## ZrCuSiP in P4/nmm
r2SCAN results
incompressibility: 146 GPa

## Tb₃Ni₄As₄ in Immm
r2SCAN results
average volume per atom: 17.1 A^3/atom